Calculated properties

amorphous In-Ga-Zn oxide (In:Ga:Zn = 3:2:1), In atom (bonded to 6 O; to 5 O without the defect; 2.86 Å from the defect) at interstitial H (charge +1; as a hydroxyl; nearest metals Ga at 2.4 Å, Ga at 2.6 Å, Ga at 2.6 Å, In at 2.6 Å and In at 2.9 Å) / r2SCAN (remark: such values missed their lab check, which had only other elements; a learned potential made the glass) / ¹¹⁵In nuclear quadrupole coupling constant (C_Q) 191 MHz / ηQ 0.51
amorphous In-Ga-Zn oxide (In:Ga:Zn = 2:1:2), In atom (bonded to 5 O; 3.99 Å from the defect) at interstitial H (charge +1; as a hydroxyl; nearest metals Zn at 2.5 Å, In at 2.6 Å, In at 2.7 Å, Zn at 2.9 Å and In at 3.1 Å) / HSE06 on r²SCAN geometries (remark: such values missed their lab check, which had only other elements; a learned potential made the glass) / ¹¹⁵In nuclear quadrupole coupling constant (C_Q) -214 MHz
amorphous ternary oxide containing indium and zinc in a mole ratio of 5 to 1, In atom (bonded to 5 O at 2.06 to 2.21 Å) (the lower in coupling of 2 such), pristine structure from quench run 6 / r²SCAN with semicore states (remark: such values missed their lab check, which had only other elements; a learned potential made the glass) / ¹¹⁵In nuclear quadrupole coupling constant (C_Q) -227 MHz
amorphous In-Zn oxide (In:Zn = 1:3), In atom (bonded to 5 O; to 6 O without the defect; 2.50 Å from the defect) at an O vacancy (charge +2; the missing O was bonded to 1 In and 3 Zn; nearest metals Zn at 2.1 Å, Zn at 2.1 Å, In at 2.5 Å, Zn at 2.8 Å and In at 3.3 Å) / r2SCAN (remark: such values missed their lab check, which had only other elements; a learned potential made the glass; the sign means little, as η is near 1) / ¹¹⁵In nuclear quadrupole coupling constant (C_Q) -257 MHz / ηQ 0.93